Calculated properties

DD-r²SCAN gives the H interstitial adjacent to a Hf monovacancy (H$_{i}$–V$_{Hf}$) in baddeleyite-type hafnium dioxide (overall spin moment 1 μB when the defect charge is -2, 0 μB when it is -3) (remark: one charge is never the lowest (negative U)) a transition level above valence band (-2/-3) of 2.08 eV and a transition level below conduction band (-2/-3) of 4.50 eV.
G₀W₀@r²SCAN + r²SCAN relaxation energies gives the F interstitial (F$_{i}$) in ferroelectric lithium metaniobate (No. 161) (remark: a lower state may be missing; the guest may have taken a host atom's site; the carriers may be the host's own; a charge may not be stable; the host's gap is unsure; the carriers probably lie mostly on the host's atoms; not converged with the cell's size; not checked against measurements) a transition level above valence band (+4/+3) of 0.46 eV.
HSE06 hybrid DFT predicts that Si at the In position (SiIn) in tetragonal ordered In$_{0.5}$Al$_{0.5}$P (No. 115) (remark: a less sure level; may be too deep; this method missed its lab check) has a transition level above valence band (+1/0) of 2.18 eV and a transition level below conduction band (+1/0) of 0.09 eV.
HSE06 hybrid DFT gives free-standing puckered GeSe ML with Al at one Ge site (remark: such values missed their lab check) a transition level above valence band (+1/0) of 0.67 eV, a transition level below conduction band (+1/0) of 1.23 eV, a transition level relative to the vacuum level (+1/0) of -4.44 eV, a transition level above valence band (0/-1) of 1.23 eV, a transition level below conduction band (0/-1) of 0.68 eV and a transition level relative to the vacuum level (0/-1) of -3.89 eV.
r2SCAN meta-GGA gives N on a lattice site adjacent to C on a lattice site (NGe–CGe) in Ge (germanium) (lowest formation energy configuration for each q) a transition level above valence band (0/-1) of 0.17 eV, a pressure coefficient of the transition level's height above the valence band (0/-1) of -1 meV/GPa and a pressure coefficient of the transition level's depth below the conduction band (0/-1) of 48 meV/GPa.
r2SCAN meta-GGA gives Zn at the Al position adjacent to Ge at the Al position (ZnAl–GeAl) in α-aluminium oxide (No. 167) (lowest formation energy configuration for each q) (remark: its two charges lie on unlike sites or axes; not checked against measurements) a transition level above valence band (+1/0) of 0.19 eV, a pressure coefficient of the transition level's height above the valence band (+1/0) of 2 meV/GPa and a pressure coefficient of the transition level's depth below the conduction band (+1/0) of 48 meV/GPa.
HSE06 hybrid DFT predicts that Mn on In's site in wurtzite InN (P63mc) (remark: an unsure finite-size correction; a less sure level; less sure for a partly filled d or f shell; a charge may not be stable; this method missed its lab check) has a transition level above valence band (+2/+1) of 0.50 eV, a transition level below conduction band (+2/+1) of 0.18 eV, a transition level above valence band (+1/0) of 0.63 eV and a transition level below conduction band (+1/0) of 0.05 eV.
HISS predicts that C at the Si position (CSi) in β-trisilicon tetranitride (overall spin moment 0 μB when the defect charge is 0, 1 μB when it is -1) (remark: one charge is never the lowest (negative U); this method missed its lab check) has a transition level above valence band (0/-1) of 4.71 eV and a transition level below conduction band (0/-1) of 1.92 eV.
rev-vdW-DF2 predicts that Re adsorbed on free-standing single-layer 2H-WS$_{2}$ (remark: the same atoms are lower as another defect; such values missed their lab check) has a transition level above valence band (+1/0) of 0.05 eV, a transition level below conduction band (+1/0) of 1.82 eV, a transition level relative to the vacuum level (+1/0) of -5.88 eV, a transition level above valence band (0/-1) of 1.41 eV, a transition level below conduction band (0/-1) of 0.46 eV and a transition level relative to the vacuum level (0/-1) of -4.52 eV.
HSE06 hybrid DFT gives an In monovacancy adjacent to Si at the Ga position (VIn–SiGa) in monoclinic InGaZnO$_{4}$ (indium gallium zinc oxide) (No. 10) (cation-ordered structure, In site coordinated by 6 O, average distance 2.19 Å, total magnetic moment 1 μB for q = -1 and 0 μB for q = -2) a transition level above valence band (-1/-2) of 1.24 eV and a transition level below conduction band (-1/-2) of 1.78 eV.
DD-RSH-CAM + a hydrogenic model with r²SCAN's band mass predicts that Si at the Al position (SiAl) in cubic ordered Ga$_{0.75}$Al$_{0.25}$P (No. 215) (ordered alloy) (remark: this method missed its lab check) has a transition level above valence band (+1/0) of 2.33 eV and a transition level below conduction band (+1/0) of 0.04 eV.
r2SCAN meta-GGA predicts that a Se monovacancy (VSe) in ZnSe (zinc monoselenide) (overall spin moment 1 μB when the defect charge is +1, 0 μB when it is 0) (remark: one charge is never the lowest (negative U); this method missed its lab check) has a transition level above valence band (+1/0) of 0.59 eV and a transition level below conduction band (+1/0) of 1.28 eV.
r²SCAN with HSE06 band edges gives Cr at the Zr position (CrZr) in ordered Hf$_{0.5}$Zr$_{0.5}$O$_{2}$ (No. 65) (remark: less sure for a partly filled d or f shell; the host's gap may be too narrow; this method missed its lab check) a transition level above valence band (-1/-2) of 4.69 eV and a transition level below conduction band (-1/-2) of 0.61 eV.
HSE06 hybrid DFT predicts that C on O's site next to interstitial H in beta-Ga2O3 (C2/m) (on the O site with 3 Ga neighbours at a mean 1.91 Å, net spin 1 μB at charge +2 and 0 μB at charge +1, in a metastable form at charge +1) (remark: it has rearranged away from the named sites; one charge is never the lowest (negative U)) has a transition level above valence band (+2/+1) of 1.96 eV and a transition level below conduction band (+2/+1) of 2.25 eV.
DD-r²SCAN gives Cu at the Ge position (CuGe) in rutile germanium oxide (No. 136) (overall spin moment 4 μB when the defect charge is +1, 3 μB when it is 0) a transition level above valence band (+1/0) of 0.73 eV and a transition level below conduction band (+1/0) of 4.27 eV.
HSE06 hybrid DFT predicts that a vacancy of Zn in zinc-blende ZnS (F-43m) (net spin 1 μB at charge -1 and 0 μB at charge -2) (remark: one charge is never the lowest (negative U)) has a transition level above valence band (-1/-2) of 0.87 eV and a transition level below conduction band (-1/-2) of 2.51 eV.
DD-r²SCAN predicts that N on As's site next to a vacancy of As in zinc-blende GaAs (F-43m) (net spin 0 μB at charge +1 and 1 μB at charge 0) (remark: one charge is never the lowest (negative U)) has a transition level above valence band (+1/0) of 0.75 eV and a transition level below conduction band (+1/0) of 0.59 eV.
HSE06 hybrid DFT predicts that Ce at the Al position (CeAl) in monoclinic ordered Sc$_{0.125}$Al$_{0.875}$N (No. 8) (chemically ordered alloy, 2a site, 4 N neighbors, mean bond length 1.91 Å) (remark: less sure for a partly filled d or f shell; the host's gap may be too narrow; not checked against measurements) has a transition level above valence band (+1/0) of 2.49 eV, a transition level below conduction band (+1/0) of 2.85 eV, a transition level above valence band (0/-1) of 5.06 eV and a transition level below conduction band (0/-1) of 0.29 eV.
dielectric-dependent range-separated hybrid r²SCAN gives an adatom of Pt on free-standing monolayer 1T-ZrS2 (remark: at one charge the adatom has sunk in, nearly as a split interstitial; such values missed their lab check) a transition level above valence band (+2/0) of 0.75 eV, a transition level below conduction band (+2/0) of 2.10 eV and a transition level relative to the vacuum level (+2/0) of -6.75 eV.
HSE06 hybrid DFT gives C at the As position adjacent to Be at the B position (CAs–BeB) in cubic boron monoarsenide (lowest formation energy configuration for each q) (remark: the pair may not be bound; not checked against measurements) a transition level above valence band (-1/-2) of 0.50 eV, a pressure coefficient of the transition level's height above the valence band (-1/-2) of -1 meV/GPa and a pressure coefficient of the transition level's depth below the conduction band (-1/-2) of -5 meV/GPa.
HSE06 hybrid DFT gives the C interstitial (C$_{i}$) in cubic ordered Ga$_{0.875}$Al$_{0.125}$As (No. 216) (ordered alloy) (remark: a lower state may be missing; spin-orbit coupling matters here, and is left out; this method missed its lab check) a transition level above valence band (+1/0) of 0.28 eV, a transition level below conduction band (+1/0) of 1.20 eV, a transition level above valence band (0/-1) of 1.01 eV and a transition level below conduction band (0/-1) of 0.48 eV.
HSE06 hybrid DFT gives Re at the Zn position (ReZn) in cubic ordered Mg$_{0.25}$Zn$_{0.75}$Se (No. 215) (ordered alloy) (remark: spin-orbit coupling matters here, and is left out; less sure for a partly filled d or f shell; the host's gap may be too narrow) a transition level above valence band (+2/+1) of 0.72 eV, a transition level below conduction band (+2/+1) of 1.92 eV, a transition level above valence band (+1/0) of 1.38 eV and a transition level below conduction band (+1/0) of 1.26 eV.
HSE06 hybrid DFT gives vanadium (V, which isn't a vacancy) on Mg's site in MgO (Fm-3m) (in its lowest form at each charge) (remark: not checked against measurements) a transition level above valence band (+1/0) of 3.72 eV, a pressure coefficient of the transition level's height above the valence band (+1/0) of 9 meV/GPa and a pressure coefficient of the transition level's depth below the conduction band (+1/0) of 55 meV/GPa.
r²SCAN+rVV10 gives the Al adatom adsorbed above the outer S atomic plane of free-standing monolayer Janus 2H-WSSe (remark: a shallow level, mostly set by the cell's size; depends on the cell's size; such values missed their lab check) a transition level above valence band (+1/0) of 1.42 eV, a transition level below conduction band (+1/0) of 0.43 eV and a transition level relative to the vacuum level (+1/0) of -4.25 eV.